Within r2SCAN+D3(BJ)-ATM, CdS3Si (R-3) (lattice parameters set to ZnSiS3 values) is found to have a computed minimum direct band gap of 1.812 eV.
Within hybrid DFT (HSE06), AuHfIn (F-43m) is found to have a cell length a of 6.434 Å, a density ρ of 12.23 g cm⁻³, a nearest-neighbor distance averaged over all atoms of 2.786 Å and an average distance d_avg from In to the 4 nearest atoms of 2.786 Å.